Calculated properties

diamond-cubic Ge, Ptᵢ, with 1 × 10²⁰ cm⁻³ of charge-neutral defects by PBEsol (partly with r2SCAN force constants) + T-matrix and Boltzmann transport (remark: the same calculation in r2SCAN missed its lab check; from a small supercell, whose images affect the defect strongly; the host's gap nearly or wholly closes in this functional; rough, as an atom is too loosely held to be harmonic; sensitive to a small gap between the defect's levels) → lattice thermal conductivity suppression (1 − κL/κL,0) at 300 K 55 %, 1/κ_defective − 1/κ_pristine at 300 K 25 m K/kW
AlN(101̄0) with one NH₂ on each surface Al atom and one H on each surface N atom, W atom (in F5W; bonded to 5 F, and to 2 N of the surface) of reacted WF6 (split into F5H2NW (with NH2 from the slab, on N) and F (on Al)), areal coverage of 1.08 per square nanometer by HSE06 ΔSCF on r2SCAN+rVV10 geometries (remark: not checked against measurements; other products may be lower; less sure, as electrons probably drifted into a level that the hole pulls down; less sure for a transition metal in a compound) → W 4f7/2 binding energy shift relative to W bonded to 6 F in gas-phase WF₆ -5.03 eV
H₂O adsorbed on the Al/Cu-terminated (001) surface of η2-CuAl, indexed with b < c < a by r2SCAN+rVV10//rev-vdW-DF2 (remark: the same calculation in rev-vdW-DF2 missed its lab check on binding energies) → harmonic ΔG_ads at 200 °C, 10 Pa 0.24 eV, harmonic ΔG_ads at 300 °C, 10 Pa 0.46 eV, harmonic ΔG_ads at 400 °C, 10 Pa 0.68 eV
CH₃OH(ads) → CH₃O(ads) + H(ads) on Mo(321) at a Br precoverage of 6.3 nm⁻², periodic surface cell of 1.11 square nanometres by r2SCAN+rVV10//rev-vdW-DF2 (remark: the same calculation in rev-vdW-DF2 missed its lab check on clean surfaces' barriers; any barrier to entering the layer is left out) → transition-state energy referenced to the vapor-phase reactant -0.58 eV
CuAu-I ordered InGaAs2 (P-4m2), Cu on Ga's site, net spin 1 μB at charge -1 and 0 μB at charge -2 by DD-r2SCAN (remark: such values missed their lab check) → vertical photoionisation energy for electron release from charge state -2 0.21 eV, Eem for hole capture at q = -2 (vertical, if radiative) 0.44 eV, vertical excitation energy from the VBM to the defect level, initial charge state -1 0.62 eV
theta-Al2O3 (C2/m), Hf on Al's site next to a vacancy of Al, charge -1, spin 1/2, on the Al site with 4 O at a mean 1.77 Å and the Al site with 6 O at a mean 1.93 Å, about Cs symmetry, nucleus: Hf with 6 O at 1.98 to 2.17 Å, part of the defect, 6.58 Å from the atom with the most spin by HSE (remark: the isotropic part lacks core polarization) → principal component of A(¹⁷⁷Hf) with the smallest absolute value 0.00 MHz, ¹⁷⁷Hf A-tensor eigenvalue of intermediate magnitude -0.03 MHz, ¹⁷⁷Hf principal hyperfine coupling constant (largest in magnitude) -0.03 MHz
amorphous SiO₂ bearing 2.1 trimethylsiloxy groups and 2.1 OH groups per nm², etch step (*O)3Si(OSi(CH3)3) + HF(g) + H2O(g) → (*O)2SiF(OSi(CH3)3) + *OH + H2O(g) (HF breaking the Si-O back bond, with H2O as the proton's relay), reaction site: Si, initial bonds to O: 1.59, 1.61, 1.65 and 1.65 Å, bond broken: 1.61 Å, cell area: 1.45 nm² by HSE06-D3(BJ)//r2SCAN+rVV10 with a CCSD(T) cluster correction (remark: not checked against measurements; a better way to the gas may need less; one patch of a glass that a learned potential made; one site of one small amorphous model) → desorption energy E_des of the volatile product 0.40 eV
amorphous In-Ga-Zn oxide (In:Ga:Zn = 10:1:1), In atom (bonded to 6 O at 2.03 to 2.27 Å), defect-free, quenched sample 7 by LAK on r2SCAN geometries (remark: such values missed their lab check, which had only other elements; a learned potential made the glass) → ¹¹⁵In NMR quadrupolar coupling parameter C_Q -100 MHz
CH₃OH* → CH₃O* + H* on Ir(111) precovered with 3.9 CO/nm², periodic surface cell of 1.03 square nanometres by rev-vdW-DF2 (remark: this method missed its lab check on clean surfaces' barriers; any barrier to entering the layer is left out) → transition-state energy referenced to the vapor-phase reactant 0.14 eV
(0001̄)-oriented 4H-SiC in which every outermost carbon atom carries one hydrogen atom, etch step (*Si)CH3 + H(g) → *Si• + CH4(g) (H• breaking the last C-Si back bond, from the C side; once the site has reacted with 2 H2), lateral cell size: 0.98 nm² by RPBE//r2SCAN+rVV10 (remark: r2SCAN+rVV10 missed its lab check on barriers; a lower path may exist; may include the relief of strain in an etched pit; on the hexagonally stacked one of this polytype's two terraces; semilocal DFT tends to lower or remove radicals' barriers) → reverse barrier from the adsorbed products 3.23 eV
wet-etch cleavage of the Ge–O bond of Ge(GeH₃)₂(OH)–OGeH₃ (Ge native-oxide cluster model) by HCl(aq), associative mechanism, 3 additional explicit waters, preformed etchant complex at 1 mol/L by r2SCAN-D4/SMD//B3LYP-D4 (remark: this method missed its lab check) → largest free energy barrier at 25 °C measured from the reactants or any preceding minimum 20.6 kJ/mol, per-bond log10 TST rate (rate in s⁻¹) for 1 M preassociated etchant at T = 25 °C 9.2
product complex of Zr(N(CH₃)₂)4 + N₂H₄ → Zr(N(CH₃)₂)3(NH₂NH) + HN(CH₃)₂ (gas-phase protolysis), spin multiplicity 1 by ωB97M-V//ωB97X-D3(BJ) (remark: not checked against measurements) → ΔH_298 with respect to the isolated reactants -91.6 kJ/mol